DFT results

| Compound | Case | Method | Remark | Conduction band offset (GaSe-type AlS's edge minus the polar layer's) [eV] | Conduction band edge of GaSe-type AlS relative to the vacuum below the polar layer [eV] |
|---|---|---|---|---|---|
| GaSe-prototype AlS (one layer) over a polar α-In2Se3-prototype Ga2S3 monolayer | 1×1 on 1×1 supercell, polar layer strained to match, its dipole pointing toward the GaSe-type AlS on its fourfold side | rev-vdW-DF2 | not checked against measurements | -0.619 | -5.775 |